Relaxed structures from a DFT study of Si on Se's site in free-standing monolayer GaSe

They can include metastable forms and reference structures, such as a clean host or a free molecule. Learned potentials proposed many of the starting structures, and made any amorphous part.

A slab (Ga72Se71Si, charge +2), relaxed in HSE06:
144
Lattice="22.6561 0 0 -11.328 19.6207 0 0 0 21" pbc="T T F"
Se 3.833 2.165 8.024
Se 1.937 5.526 8.005
Se 9.398 18.449 8.005
Se -9.399 18.487 8.024
Se 18.774 2.099 8.132
Se 7.586 2.175 8.093
Se 11.334 2.175 8.103
Se 15.093 2.176 8.114
Se 9.448 5.45 8.097
Se 5.682 5.454 8.125
Se 13.209 5.45 8.107
Se 16.971 5.461 8.105
Se -1.872 5.581 8.132
Se -3.779 8.73 8.114
Se 0.012 8.717 8.145
Se 7.561 8.723 8.1
Se 11.33 8.718 8.102
Se 15.1 8.725 8.107
Se 3.8 8.755 8.102
Se -5.657 11.986 8.103
Se -1.882 11.984 8.114
Se 1.891 11.995 8.11
Se 5.665 11.989 8.103
Se 9.442 11.98 8.1
Se 13.22 11.982 8.097
Se -7.532 15.232 8.093
Se 7.534 15.221 8.103
Se 11.333 15.242 8.125
Se -3.768 15.257 8.104
Se 0.004 15.257 8.111
Se 3.773 15.254 8.109
Se -5.673 18.535 8.13
Se -1.882 18.525 8.104
Se 1.896 18.528 8.114
Se 5.672 18.521 8.145
Ga 20.684 3.318 8.618
Se 0.019 2.168 9.221
Ga 3.764 0.006 9.266
Ga 7.569 -0.002 9.263
Ga 5.722 3.254 9.252
Ga 9.458 3.278 9.263
Ga 13.189 3.278 9.27
Ga 16.877 3.332 9.299
Ga 11.317 6.549 9.264
Ga 0.142 6.572 9.311
Ga 3.826 6.605 9.259
Ga 7.582 6.554 9.264
Ga 15.056 6.567 9.271
Ga 18.769 6.607 9.299
Ga -1.888 9.826 9.283
Ga 1.92 9.838 9.277
Ga 5.695 9.825 9.269
Ga 9.446 9.806 9.264
Ga 13.203 9.814 9.264
Ga 16.971 9.829 9.27
Ga 7.554 13.044 9.269
Ga 11.331 13.046 9.264
Ga -3.774 13.082 9.266
Ga 0.005 13.084 9.271
Ga 3.784 13.075 9.27
Ga 15.105 13.06 9.263
Ga -9.397 16.307 9.252
Ga -5.655 16.336 9.263
Ga -1.884 16.347 9.266
Ga 1.887 16.343 9.271
Ga 5.656 16.308 9.277
Ga 9.409 16.274 9.259
Ga 7.594 19.48 9.311
Ga -0.001 19.616 9.266
Ga 3.761 19.612 9.283
Ga 2.385 3.568 9.364
Ga 11.318 19.041 9.364
Si 0.047 2.152 11.638
Ga 3.761 0.008 11.737
Ga 7.567 0.002 11.718
Ga 5.696 3.255 11.722
Ga 9.449 3.277 11.72
Ga 13.183 3.278 11.728
Ga 11.313 6.549 11.723
Ga 3.804 6.58 11.735
Ga 7.576 6.552 11.719
Ga 15.053 6.569 11.733
Ga -1.892 9.83 11.736
Ga 1.918 9.834 11.734
Ga 5.69 9.822 11.726
Ga 9.444 9.807 11.723
Ga 13.2 9.817 11.723
Ga 16.968 9.834 11.728
Ga -3.776 13.085 11.725
Ga 0.004 13.085 11.728
Ga 3.783 13.075 11.73
Ga 7.554 13.05 11.726
Ga 11.329 13.052 11.719
Ga 15.102 13.067 11.72
Ga -9.412 16.329 11.723
Ga -5.659 16.336 11.718
Ga -1.886 16.349 11.723
Ga 1.885 16.343 11.728
Ga 5.658 16.311 11.734
Ga 9.419 16.305 11.735
Ga -0.005 19.617 11.725
Ga 3.756 19.613 11.735
Ga 16.884 3.324 11.756
Ga 2.106 3.414 11.797
Ga 0.089 6.558 11.773
Ga 18.779 6.605 11.756
Ga 11.312 19.359 11.797
Ga 7.581 19.533 11.772
Ga 20.727 3.293 12.31
Se -5.668 18.532 12.85
Se 18.761 2.14 12.919
Se 3.84 2.167 12.949
Se 7.575 2.179 12.879
Se 11.322 2.176 12.884
Se 15.069 2.178 12.901
Se 5.676 5.449 12.852
Se 9.442 5.449 12.884
Se 13.199 5.453 12.886
Se 16.951 5.473 12.918
Se -1.914 5.572 12.92
Se 0.009 8.735 12.879
Se 3.8 8.745 12.889
Se 7.561 8.72 12.886
Se 11.327 8.72 12.883
Se 15.092 8.733 12.886
Se -3.792 8.751 12.9
Se -5.664 11.996 12.884
Se -1.887 11.995 12.887
Se 1.891 11.998 12.89
Se 5.667 11.988 12.891
Se 9.444 11.981 12.886
Se 13.217 11.987 12.884
Se -7.54 15.24 12.879
Se 7.542 15.226 12.889
Se 11.335 15.249 12.852
Se -3.774 15.261 12.881
Se -0.001 15.26 12.884
Se 3.77 15.253 12.89
Se -9.397 18.48 12.949
Se -1.888 18.527 12.881
Se 1.883 18.526 12.887
Se 5.655 18.514 12.878
Se 1.94 5.521 12.995
Se 9.404 18.45 12.995

A slab (Ga72Se71Si, charge +2, net moment 2 μB), relaxed in HSE06:
144
Lattice="22.6561 0 0 -11.328 19.6207 0 0 0 21" pbc="T T F"
Se 0 2.18 8.069
Se 7.568 2.175 8.134
Se 11.328 2.178 8.137
Se 15.089 2.175 8.134
Se 5.682 5.46 8.139
Se 9.447 5.451 8.133
Se 13.21 5.451 8.133
Se 16.975 5.46 8.139
Se -3.779 8.736 8.134
Se 0 8.742 8.135
Se 3.78 8.737 8.134
Se 7.556 8.725 8.133
Se 11.329 8.72 8.13
Se 15.101 8.725 8.133
Se -5.662 11.991 8.137
Se -1.888 11.994 8.146
Se 1.888 11.994 8.146
Se 5.663 11.991 8.137
Se 9.438 11.984 8.133
Se 13.219 11.984 8.133
Se -7.54 15.249 8.133
Se 7.54 15.249 8.134
Se 11.328 15.24 8.139
Se -3.773 15.259 8.146
Se 0 15.261 8.141
Se 3.773 15.259 8.146
Se -5.645 18.52 8.134
Se -1.885 18.529 8.146
Se 1.885 18.529 8.146
Se 5.646 18.52 8.135
Se 3.813 2.169 8.194
Se 18.845 2.169 8.196
Se -1.896 5.486 8.196
Se 1.897 5.487 8.195
Se -9.412 18.504 8.194
Se 9.412 18.504 8.195
Ga 1.901 3.276 9.177
Ga 20.758 3.276 9.181
Ga 11.329 19.607 9.176
Ga 7.571 -0.001 9.303
Ga 11.328 0.003 9.302
Ga 15.086 -0.001 9.303
Ga 5.737 3.3 9.303
Ga 9.456 3.278 9.295
Ga 13.201 3.278 9.295
Ga 16.92 3.3 9.304
Ga 11.328 6.548 9.293
Ga 0 6.609 9.314
Ga 3.839 6.588 9.303
Ga 7.583 6.557 9.294
Ga 15.075 6.557 9.294
Ga 18.818 6.587 9.304
Ga -1.896 9.827 9.303
Ga 1.897 9.827 9.303
Ga 5.68 9.82 9.295
Ga 9.447 9.806 9.292
Ga 13.21 9.806 9.293
Ga 16.978 9.819 9.295
Ga 11.329 13.045 9.294
Ga -3.779 13.079 9.302
Ga 0 13.087 9.303
Ga 3.779 13.079 9.302
Ga 7.552 13.062 9.295
Ga 15.105 13.062 9.295
Ga -5.654 16.335 9.303
Ga -1.883 16.347 9.303
Ga 1.883 16.347 9.303
Ga 5.655 16.335 9.303
Ga 9.431 16.272 9.304
Ga 13.226 16.272 9.303
Ga -7.492 19.586 9.313
Ga 7.492 19.586 9.313
Ga 7.568 -0.001 11.763
Ga 11.328 0.002 11.759
Ga 15.087 -0.001 11.763
Ga 5.758 3.302 11.759
Ga 9.46 3.279 11.755
Ga 13.196 3.279 11.755
Ga 16.897 3.303 11.76
Ga 2.051 3.364 11.756
Ga 20.603 3.365 11.76
Ga 11.328 6.548 11.751
Ga 0 6.593 11.757
Ga 3.852 6.605 11.759
Ga 7.587 6.559 11.753
Ga 15.069 6.56 11.754
Ga 18.803 6.605 11.76
Ga -1.896 9.825 11.763
Ga 1.896 9.824 11.763
Ga 5.682 9.822 11.754
Ga 9.447 9.806 11.75
Ga 13.208 9.806 11.751
Ga 16.973 9.823 11.755
Ga 11.328 13.039 11.753
Ga -3.779 13.079 11.759
Ga 0 13.086 11.76
Ga 3.778 13.079 11.759
Ga 7.55 13.058 11.754
Ga 15.106 13.058 11.755
Ga -5.655 16.336 11.763
Ga -1.883 16.347 11.76
Ga 1.882 16.347 11.76
Ga 5.655 16.336 11.763
Ga 9.421 16.251 11.759
Ga 13.235 16.251 11.759
Ga 11.328 19.431 11.756
Ga -7.506 19.594 11.756
Ga 7.506 19.593 11.757
Si -0.001 2.179 12.016
Se 3.822 2.187 12.868
Se 7.581 2.177 12.929
Se 11.328 2.18 12.918
Se 15.074 2.177 12.93
Se 18.832 2.187 12.87
Se -1.918 5.487 12.87
Se 1.918 5.486 12.869
Se 5.69 5.464 12.918
Se 9.449 5.453 12.914
Se 13.206 5.453 12.914
Se 16.966 5.465 12.919
Se -3.789 8.746 12.93
Se 0 8.732 12.93
Se 3.789 8.746 12.929
Se 7.559 8.726 12.914
Se 11.328 8.72 12.913
Se 15.096 8.726 12.914
Se -5.665 11.989 12.918
Se -1.888 11.994 12.917
Se 1.888 11.994 12.917
Se 5.665 11.989 12.917
Se 9.438 11.98 12.914
Se 13.218 11.98 12.915
Se -7.536 15.236 12.929
Se 7.535 15.236 12.929
Se 11.328 15.23 12.918
Se -3.773 15.258 12.917
Se 0 15.26 12.922
Se 3.773 15.258 12.917
Se -9.423 18.486 12.868
Se -5.654 18.524 12.931
Se -1.885 18.528 12.917
Se 1.885 18.528 12.917
Se 5.653 18.524 12.931
Se 9.423 18.486 12.869

A slab (Ga72Se71Si, charge +1, net moment 1 μB), relaxed in HSE06:
144
Lattice="22.6561 0 0 -11.328 19.6207 0 0 0 21" pbc="T T F"
Se 3.851 2.161 8.009
Se 1.91 5.536 8.009
Se -9.388 18.472 8.02
Se 9.377 18.467 8.024
Se 7.591 2.178 8.1
Se 11.342 2.178 8.122
Se 15.101 2.177 8.137
Se 13.224 5.448 8.13
Se 5.674 5.455 8.122
Se 9.454 5.451 8.107
Se -3.776 8.724 8.134
Se 7.561 8.725 8.101
Se 11.336 8.717 8.118
Se 15.11 8.716 8.133
Se 3.792 8.756 8.097
Se -5.657 11.98 8.129
Se -1.887 11.988 8.128
Se 1.886 11.998 8.114
Se 5.663 11.994 8.104
Se 9.442 11.984 8.111
Se 13.222 11.98 8.12
Se -7.532 15.228 8.115
Se 7.531 15.231 8.114
Se 11.328 15.249 8.143
Se -3.771 15.257 8.122
Se 0 15.261 8.122
Se 3.771 15.261 8.12
Se -5.667 18.531 8.14
Se -1.882 18.527 8.118
Se 1.892 18.531 8.13
Se 18.851 2.146 8.176
Se 17 5.445 8.165
Se -1.875 5.49 8.171
Se 0.001 8.718 8.151
Se 5.667 18.53 8.162
Se 0.071 2.137 9.111
Ga 5.712 3.254 9.246
Ga 3.794 6.594 9.246
Ga 3.759 0.012 9.257
Ga 7.567 0.003 9.271
Ga 11.328 -0.001 9.281
Ga 15.091 -0.002 9.3
Ga 9.461 3.278 9.27
Ga 13.209 3.274 9.29
Ga 16.941 3.274 9.321
Ga 20.582 3.377 9.306
Ga 2.325 3.527 9.317
Ga 11.33 6.543 9.275
Ga 15.09 6.548 9.297
Ga 0.067 6.553 9.307
Ga 7.574 6.551 9.259
Ga 18.853 6.583 9.318
Ga -1.892 9.822 9.294
Ga 1.905 9.83 9.273
Ga 5.684 9.824 9.261
Ga 9.446 9.806 9.267
Ga 13.215 9.806 9.281
Ga 16.986 9.814 9.292
Ga -3.774 13.081 9.284
Ga 0.002 13.085 9.278
Ga 3.778 13.079 9.27
Ga 7.55 13.055 9.272
Ga 11.33 13.054 9.277
Ga 15.109 13.058 9.284
Ga -9.401 16.317 9.265
Ga -5.658 16.337 9.278
Ga -1.886 16.35 9.279
Ga 1.885 16.347 9.281
Ga 5.655 16.326 9.286
Ga 9.403 16.308 9.268
Ga 11.323 19.113 9.329
Ga 7.574 19.557 9.319
Si 0.025 2.167 11.513
Ga 3.741 0.02 11.729
Ga 7.556 0.007 11.725
Ga 11.32 -0.001 11.738
Ga 5.675 3.256 11.715
Ga 9.446 3.277 11.726
Ga 13.198 3.274 11.748
Ga 7.569 6.55 11.713
Ga 11.324 6.544 11.733
Ga 3.784 6.579 11.717
Ga -1.898 9.828 11.748
Ga 1.903 9.829 11.729
Ga 5.682 9.823 11.717
Ga 9.445 9.808 11.725
Ga 13.211 9.812 11.739
Ga 16.979 9.825 11.75
Ga -3.78 13.089 11.741
Ga -0.002 13.088 11.734
Ga 3.778 13.081 11.728
Ga 7.551 13.06 11.728
Ga 11.328 13.061 11.73
Ga 15.1 13.073 11.74
Ga -9.424 16.347 11.733
Ga -5.669 16.343 11.732
Ga 1.882 16.349 11.737
Ga 5.657 16.329 11.742
Ga 9.412 16.325 11.738
Ga -1.893 16.353 11.735
Ga 15.085 0 11.754
Ga 16.932 3.279 11.781
Ga 2.083 3.434 11.758
Ga 0.038 6.544 11.771
Ga 15.081 6.553 11.753
Ga 18.842 6.589 11.777
Ga 11.283 19.374 11.77
Ga 7.568 19.586 11.783
Ga 20.593 3.371 11.884
Se 5.666 5.452 12.837
Se 3.813 2.177 12.937
Se 7.561 2.185 12.878
Se 11.318 2.18 12.894
Se 15.07 2.175 12.927
Se 9.438 5.453 12.884
Se 13.205 5.452 12.901
Se 16.977 5.46 12.917
Se 0.006 8.735 12.881
Se 3.795 8.746 12.876
Se 7.556 8.721 12.877
Se 11.326 8.72 12.888
Se 15.097 8.728 12.904
Se -3.787 8.752 12.923
Se -5.666 11.998 12.9
Se -1.889 12.002 12.896
Se 1.888 11.998 12.886
Se 5.663 11.989 12.884
Se 9.44 11.984 12.887
Se 13.214 11.988 12.897
Se 7.539 15.231 12.893
Se -7.55 15.251 12.893
Se -3.781 15.269 12.894
Se -0.006 15.264 12.891
Se 3.768 15.256 12.892
Se 11.327 15.257 12.86
Se -9.418 18.504 12.945
Se -5.684 18.544 12.851
Se -1.898 18.532 12.89
Se 1.876 18.527 12.899
Se 5.654 18.52 12.892
Se 18.816 2.157 12.96
Se -1.898 5.52 12.954
Se 1.929 5.527 12.976
Se 9.395 18.46 12.991

A slab (Ga72Se71Si), relaxed in HSE06:
144
Lattice="22.6561 0 0 -11.328 19.6207 0 0 0 21" pbc="T T F"
Se 3.82 2.16 8.032
Se 18.835 2.159 8.029
Se -1.893 5.5 8.03
Se 1.892 5.499 8.032
Se -9.4 18.502 8.03
Se 9.399 18.501 8.028
Se 7.571 2.179 8.094
Se 11.327 2.177 8.091
Se 15.084 2.178 8.093
Se 5.657 5.446 8.127
Se 16.998 5.446 8.124
Se 9.441 5.451 8.091
Se 13.215 5.451 8.09
Se -3.785 8.738 8.094
Se 0 8.705 8.138
Se 3.784 8.738 8.095
Se 7.553 8.72 8.091
Se 11.328 8.72 8.091
Se 15.103 8.72 8.09
Se -5.662 11.991 8.09
Se -1.886 11.992 8.095
Se 1.885 11.991 8.096
Se 5.661 11.991 8.091
Se 9.44 11.988 8.09
Se 13.216 11.988 8.09
Se -7.541 15.243 8.093
Se 7.54 15.243 8.094
Se -3.774 15.262 8.095
Se 0 15.26 8.096
Se 3.773 15.261 8.095
Se 11.328 15.267 8.125
Se -5.678 18.539 8.136
Se -1.888 18.528 8.095
Se 1.887 18.528 8.095
Se 5.676 18.538 8.136
Ga 11.328 -0.001 9.249
Se -0.001 2.181 9.25
Ga 16.974 3.244 9.249
Ga 9.451 3.274 9.249
Ga 13.205 3.274 9.249
Ga 11.328 6.541 9.245
Ga 15.097 6.544 9.249
Ga 5.673 9.818 9.25
Ga 9.441 9.809 9.245
Ga 13.215 9.809 9.245
Ga 16.983 9.818 9.249
Ga -3.775 13.081 9.249
Ga 3.775 13.081 9.249
Ga 7.549 13.068 9.249
Ga 11.328 13.071 9.249
Ga 15.106 13.068 9.249
Ga -9.409 16.348 9.249
Ga 9.408 16.347 9.249
Ga 3.745 0.017 9.271
Ga 7.561 0.002 9.257
Ga 15.094 0.002 9.256
Ga 18.91 0.017 9.269
Ga 5.682 3.244 9.252
Ga -0.001 6.506 9.272
Ga 7.559 6.544 9.25
Ga -3.764 6.568 9.25
Ga 3.763 6.569 9.252
Ga -1.895 9.817 9.258
Ga 1.895 9.817 9.258
Ga 0 13.082 9.251
Ga -5.662 16.342 9.256
Ga -1.887 16.35 9.25
Ga 1.886 16.35 9.251
Ga 5.661 16.341 9.256
Ga 2.258 3.485 9.379
Ga 20.396 3.485 9.376
Ga 11.326 19.191 9.375
Ga 3.748 0.018 11.746
Ga 7.564 0.004 11.71
Ga 11.328 -0.001 11.706
Ga 15.091 0.004 11.709
Ga 18.909 0.015 11.744
Si -0.003 2.18 11.669
Ga 5.676 3.248 11.72
Ga 16.981 3.247 11.717
Ga 9.452 3.273 11.704
Ga 13.204 3.273 11.703
Ga 0 6.507 11.748
Ga 7.561 6.545 11.703
Ga 11.328 6.541 11.702
Ga 15.096 6.545 11.702
Ga -3.762 6.562 11.718
Ga 3.763 6.562 11.72
Ga -1.898 9.819 11.711
Ga 1.898 9.819 11.711
Ga 5.673 9.819 11.705
Ga 9.441 9.809 11.702
Ga 13.215 9.809 11.702
Ga 16.983 9.819 11.704
Ga -3.775 13.081 11.706
Ga 0 13.082 11.707
Ga 3.775 13.081 11.707
Ga 7.549 13.068 11.704
Ga 11.328 13.07 11.702
Ga 15.107 13.068 11.703
Ga -5.662 16.338 11.709
Ga -1.887 16.35 11.706
Ga 1.886 16.349 11.707
Ga 5.661 16.337 11.71
Ga -9.415 16.35 11.717
Ga 9.415 16.35 11.717
Ga 2.072 3.378 11.822
Ga 20.581 3.377 11.82
Ga 11.328 19.406 11.819
Se 5.666 5.451 12.837
Se 16.991 5.45 12.834
Se 0 8.725 12.842
Se 11.328 15.259 12.834
Se -5.661 18.529 12.84
Se 5.66 18.528 12.84
Se 7.581 2.181 12.865
Se 11.328 2.179 12.861
Se 15.075 2.182 12.864
Se 9.444 5.452 12.859
Se 13.213 5.452 12.858
Se -3.792 8.744 12.865
Se 3.792 8.745 12.866
Se 7.556 8.722 12.859
Se 11.328 8.72 12.855
Se 15.101 8.722 12.858
Se -5.663 11.991 12.861
Se -1.887 11.997 12.863
Se 1.887 11.997 12.864
Se 5.663 11.991 12.862
Se 9.44 11.986 12.859
Se 13.216 11.986 12.858
Se -7.539 15.234 12.864
Se 7.539 15.234 12.864
Se -3.771 15.259 12.862
Se 0 15.261 12.86
Se 3.77 15.259 12.863
Se -1.884 18.527 12.863
Se 1.883 18.527 12.863
Se 3.86 2.162 12.971
Se 18.796 2.161 12.969
Se -1.914 5.531 12.97
Se 1.915 5.533 12.972
Se -9.382 18.466 12.968
Se 9.382 18.466 12.969

A slab (Ga72Se71Si), relaxed in HSE06:
144
Lattice="22.6561 0 0 -11.328 19.6207 0 0 0 21" pbc="T T F"
Se 3.781 2.177 8.124
Se 7.554 2.179 8.104
Se 11.328 2.178 8.097
Se 15.103 2.179 8.105
Se 18.877 2.178 8.13
Se 5.661 5.449 8.109
Se 9.44 5.45 8.095
Se 13.217 5.45 8.096
Se 16.995 5.449 8.109
Se -1.888 5.454 8.129
Se 1.888 5.456 8.125
Se -3.776 8.722 8.105
Se 0 8.714 8.121
Se 3.776 8.723 8.104
Se 7.552 8.72 8.095
Se 11.328 8.72 8.091
Se 15.105 8.72 8.096
Se -5.662 11.992 8.097
Se -1.887 11.989 8.106
Se 1.887 11.99 8.106
Se 5.662 11.992 8.097
Se 9.44 11.992 8.096
Se 13.216 11.991 8.096
Se -7.55 15.26 8.104
Se -3.776 15.262 8.106
Se 0 15.261 8.104
Se 3.777 15.263 8.106
Se 7.551 15.261 8.105
Se 11.328 15.264 8.11
Se -9.437 18.529 8.13
Se -5.67 18.534 8.122
Se -1.889 18.531 8.106
Se 1.89 18.531 8.106
Se 5.67 18.534 8.123
Se 9.437 18.53 8.129
Se 0.001 2.181 8.214
Ga 11.328 6.541 9.246
Ga 9.441 9.81 9.246
Ga 13.215 9.81 9.246
Ga 3.774 0.002 9.283
Ga 7.554 0.002 9.262
Ga 11.328 0.001 9.256
Ga 15.102 0.003 9.263
Ga 18.883 0.002 9.285
Ga 1.925 3.292 9.313
Ga 5.672 3.27 9.266
Ga 9.444 3.271 9.251
Ga 13.213 3.271 9.251
Ga 16.984 3.271 9.268
Ga 20.736 3.29 9.319
Ga -3.781 6.547 9.267
Ga 0 6.538 9.282
Ga 3.781 6.548 9.266
Ga 7.554 6.541 9.251
Ga 15.103 6.541 9.252
Ga -5.666 9.813 9.251
Ga -1.891 9.811 9.262
Ga 1.891 9.811 9.262
Ga 5.667 9.813 9.25
Ga -7.551 13.078 9.251
Ga -3.776 13.08 9.256
Ga 0 13.081 9.258
Ga 3.777 13.08 9.256
Ga 7.551 13.078 9.251
Ga 11.328 13.079 9.252
Ga -9.436 16.343 9.268
Ga -5.665 16.348 9.263
Ga 5.665 16.348 9.263
Ga 9.437 16.344 9.268
Ga -1.887 16.351 9.258
Ga 1.888 16.351 9.258
Ga 11.328 19.583 9.319
Ga 3.778 0 11.741
Ga 7.56 0.002 11.718
Ga 11.328 0 11.712
Ga 15.097 0.002 11.719
Ga 18.879 -0.001 11.742
Ga 5.699 3.274 11.721
Ga 9.451 3.272 11.707
Ga 13.205 3.272 11.707
Ga 16.956 3.274 11.723
Ga 0.001 6.542 11.74
Ga 7.56 6.545 11.707
Ga 11.328 6.543 11.702
Ga 15.097 6.545 11.708
Ga 3.796 6.569 11.721
Ga 18.858 6.57 11.722
Ga -5.671 9.819 11.707
Ga -1.893 9.816 11.719
Ga 1.893 9.816 11.718
Ga 5.671 9.819 11.706
Ga 9.442 9.809 11.702
Ga 13.214 9.809 11.702
Ga -7.548 13.07 11.707
Ga -3.776 13.08 11.712
Ga 0 13.083 11.714
Ga 3.776 13.08 11.712
Ga 7.548 13.07 11.707
Ga 11.328 13.072 11.708
Ga -5.662 16.343 11.719
Ga -1.886 16.35 11.714
Ga 1.886 16.35 11.714
Ga 5.662 16.344 11.719
Ga 9.426 16.318 11.723
Ga 13.231 16.317 11.722
Ga 1.984 3.325 11.806
Ga 20.671 3.326 11.814
Ga 11.328 19.509 11.814
Si 0 2.18 12.359
Se 3.848 2.18 12.907
Se 7.58 2.181 12.873
Se 11.328 2.18 12.865
Se 15.075 2.181 12.874
Se 18.806 2.179 12.908
Se -1.923 5.515 12.907
Se 1.923 5.512 12.905
Se 5.678 5.459 12.869
Se 9.445 5.453 12.859
Se 13.21 5.453 12.859
Se 16.977 5.459 12.871
Se -3.791 8.745 12.873
Se 0 8.732 12.873
Se 3.791 8.745 12.873
Se 7.557 8.724 12.859
Se 11.328 8.72 12.857
Se 15.099 8.724 12.859
Se -5.664 11.99 12.865
Se -1.888 11.996 12.868
Se 1.888 11.996 12.868
Se 5.664 11.99 12.865
Se 9.439 11.984 12.859
Se 13.217 11.984 12.859
Se -7.538 15.235 12.874
Se 7.538 15.235 12.874
Se 11.328 15.244 12.871
Se -3.771 15.258 12.868
Se 0 15.261 12.868
Se 3.771 15.258 12.869
Se -9.402 18.468 12.907
Se -5.653 18.525 12.873
Se -1.883 18.528 12.868
Se 1.883 18.528 12.869
Se 5.653 18.525 12.874
Se 9.402 18.467 12.909

A slab (Ga72Se71Si, charge -1, net moment 1 μB), relaxed in r2SCAN+rVV10:
144
Lattice="22.5035 0 0 -11.2517 19.4886 0 0 0 21" pbc="T T F"
Se 3.741 2.164 8.131
Se 7.499 2.164 8.103
Se 11.252 2.163 8.092
Se 15.006 2.164 8.103
Se 18.766 2.164 8.136
Se -1.868 5.403 8.135
Se 1.869 5.406 8.133
Se 5.616 5.408 8.111
Se 9.374 5.412 8.092
Se 13.13 5.412 8.092
Se 16.888 5.408 8.111
Se 0 8.649 8.126
Se -3.748 8.66 8.103
Se 3.748 8.66 8.102
Se 7.499 8.66 8.092
Se 11.252 8.662 8.087
Se 15.005 8.66 8.092
Se -5.624 11.911 8.092
Se -1.874 11.907 8.101
Se 1.874 11.907 8.101
Se 5.624 11.911 8.092
Se 9.377 11.913 8.092
Se 13.127 11.913 8.092
Se -7.501 15.161 8.102
Se -3.752 15.16 8.101
Se 0 15.158 8.1
Se 3.752 15.16 8.101
Se 7.502 15.161 8.103
Se 11.252 15.169 8.111
Se -9.382 18.417 8.136
Se -5.637 18.412 8.127
Se -1.878 18.406 8.101
Se 1.878 18.406 8.101
Se 5.637 18.413 8.128
Se 9.382 18.417 8.134
Se 0 2.166 8.267
Ga 11.252 6.494 9.246
Ga 9.375 9.745 9.246
Ga 13.129 9.745 9.246
Ga 3.734 0.01 9.305
Ga 7.498 0.002 9.267
Ga 11.252 0 9.256
Ga 15.006 0.002 9.268
Ga 18.77 0.01 9.305
Ga 5.615 3.237 9.275
Ga 9.375 3.245 9.252
Ga 13.129 3.245 9.252
Ga 16.889 3.238 9.275
Ga -3.736 6.492 9.275
Ga -0.001 6.478 9.304
Ga 3.737 6.493 9.275
Ga 7.493 6.491 9.254
Ga 15.011 6.492 9.254
Ga -5.622 9.744 9.252
Ga -1.875 9.74 9.267
Ga 1.876 9.74 9.267
Ga 5.622 9.745 9.252
Ga -7.499 12.996 9.252
Ga -3.75 12.993 9.256
Ga 0 12.991 9.259
Ga 3.751 12.993 9.256
Ga 7.5 12.996 9.252
Ga 11.252 13.001 9.254
Ga -5.63 16.242 9.267
Ga -1.876 16.241 9.259
Ga 1.877 16.241 9.259
Ga 5.63 16.243 9.268
Ga -9.372 16.255 9.275
Ga 9.373 16.256 9.275
Ga 1.909 3.267 9.398
Ga 20.6 3.266 9.406
Ga 11.25 19.455 9.404
Ga 3.738 0.009 11.742
Ga 7.504 0.002 11.698
Ga 11.252 -0.001 11.688
Ga 14.999 0.002 11.699
Ga 18.767 0.007 11.742
Ga 5.634 3.237 11.705
Ga 9.382 3.246 11.682
Ga 13.122 3.246 11.682
Ga 16.87 3.237 11.706
Ga -3.746 6.509 11.706
Ga 0 6.481 11.741
Ga 3.744 6.508 11.705
Ga 7.497 6.494 11.684
Ga 11.252 6.496 11.677
Ga 15.006 6.494 11.685
Ga -1.877 9.746 11.698
Ga 1.878 9.746 11.699
Ga 9.376 9.744 11.677
Ga 13.127 9.744 11.677
Ga -5.627 9.751 11.682
Ga 5.626 9.75 11.682
Ga -7.496 12.989 11.682
Ga -3.75 12.993 11.688
Ga 0 12.993 11.69
Ga 3.75 12.993 11.688
Ga 7.496 12.988 11.682
Ga 11.252 12.997 11.685
Ga -9.362 16.238 11.706
Ga -5.626 16.237 11.698
Ga -1.875 16.24 11.69
Ga 1.875 16.24 11.69
Ga 5.626 16.237 11.698
Ga 9.363 16.239 11.705
Ga 1.858 3.236 11.848
Ga -0.001 0.019 11.855
Ga -1.859 3.239 11.856
Si 0.001 2.165 12.805
Se 11.252 2.165 12.844
Se 5.635 5.419 12.849
Se 9.381 5.415 12.838
Se 13.123 5.415 12.838
Se 7.505 8.664 12.838
Se 11.252 8.662 12.835
Se 14.999 8.665 12.838
Se -5.625 11.91 12.844
Se -1.875 11.917 12.85
Se 1.876 11.917 12.85
Se 5.626 11.91 12.845
Se 9.376 11.905 12.838
Se 13.128 11.905 12.838
Se -3.744 15.154 12.85
Se 0 15.158 12.848
Se 3.824 2.163 12.912
Se 7.531 2.167 12.855
Se 14.973 2.167 12.855
Se 18.679 2.161 12.911
Se 16.868 5.419 12.851
Se -1.909 5.481 12.911
Se 1.909 5.477 12.909
Se -3.766 8.687 12.855
Se 0 8.682 12.859
Se 3.766 8.686 12.855
Se -7.487 15.131 12.856
Se 7.488 15.132 12.855
Se 11.252 15.147 12.85
Se 3.744 15.154 12.85
Se -9.336 18.344 12.91
Se 9.336 18.343 12.913
Se -5.608 18.396 12.858
Se -1.868 18.402 12.85
Se 1.869 18.402 12.85
Se 5.608 18.396 12.859
